Compound; Space group; Method; E_f [eV per atom]
K2TaNbO6; Imm2, #44; r2SCAN; -2.85